LDA gives Hg3Zn5Se8 (space group Pm) (-1% biaxial strain in the (001) plane) an energy relative to the unstrained cell of 1.680 meV/atom and a mean in-plane stress, positive in tension of -1.124 GPa.
PBEsol gives Pb4SSe2Te (space group C2/m) (+2% strain along the [010] axis, no transverse cell relaxation) an energy relative to the unstrained cell of 3.060 meV/atom and a uniaxial stress, positive in tension of 1.710 GPa.
rev-vdW-DF2 predicts that GeBiSb3Te7 (space group P3m1) (+1.5% biaxial strain in the (0001) plane) has an energy relative to the unstrained cell of 2.977 meV/atom and a mean in-plane stress, positive in tension of 0.986 GPa.
PET-OMat-S (machine-learned potential) gives manganomanganic oxide (space group Fdd2) (-2.4% axial strain in the [001] direction) (remark: doubtful) an energy relative to the unstrained cell of 1.464 meV/atom and a uniaxial stress, positive in tension of -1.437 GPa.